DFT results

B3LYP-D4/C-PCM gives NH2O⁻-induced Si–C bond scission in Si(OH)F2–CH3 (low-k OSG cluster model) in aqueous solution (with 3 extra explicit water molecules and 1 M etchant, via an associative route) (remark: this method missed its lab check) a Gibbs energy rise at 25 °C (between the two points that set ωB97M-V's barrier) of 139.5 kJ/mol. B3LYP-D4/C-PCM predicts that HCl-induced splitting of InCl2(H2O)-OIn(OH)2(H2O) (In2O3 model cluster) at its In–O bond under aqueous conditions (pathway with the new ligand coordinating to the metal first, 3 additional explicit waters, preformed etchant complex at 1 mol/L) (remark: this method missed its lab check; the metal has fewer neighbors than in many solids, so may react far more easily than its film; the metal may hold too few waters; ωB97M-V's barriers on metals are below measured ones; forms with a further bridge, which can be much lower, were left out) has a Gibbs energy rise at 25 °C (between the two points that set ωB97M-V's barrier) of 37.1 kJ/mol. B3LYP-D4/C-PCM gives the attack of OH⁻(aq) that breaks the Al–O bond of Al(OH)2(H2O)-OSi(OH)3 (a cluster representing aluminum silicate) (3 more waters included explicitly, 1 mol dm⁻³ etchant, proceeds by hydrolysis) (remark: this method missed its lab check; the metal has fewer neighbors than in many solids, so may react far more easily than its film; the metal may hold too few waters; ωB97M-V's barriers on metals are below measured ones; forms with a further bridge, which can be much lower, were left out) a Gibbs energy rise at 25 °C (between the two points that set ωB97M-V's barrier) of 61.5 kJ/mol. B3LYP-D4/C-PCM predicts that the oxidation of the Ge–Ge bond in the germanium cluster model Ge(OH)F2–GeH3 by peracetic acid in aqueous solution (explicit solvation by 3 extra waters, 1 molar etchant, oxidation in more than one elementary step) (remark: this method missed its lab check; B3LYP-D4 and ωB97M-V disagree, so the saddle may be misplaced; ωB97M-V's barriers for Ge and SiGe are far above those from measured etch rates) has a Gibbs energy rise at 25 °C (between the two points that set ωB97M-V's barrier) of 57.8 kJ/mol. B3LYP-D4/C-PCM gives the aqueous cleavage of the Ga-N bond of [Ga(OH)3-NH2]⁻ (a cluster model of GaN in an alkali) by F⁻ (pathway with the entering group first bound to the metal, at 1 M etchant with 3 more explicit waters) (remark: this method missed its lab check; continuum solvation is poor at so high a charge; the metal has fewer neighbors than in many solids, so may react far more easily than its film; the metal may hold too few waters; ωB97M-V's barriers on metals are below measured ones) a Gibbs energy rise at 25 °C (between the two points that set ωB97M-V's barrier) of 46.7 kJ/mol.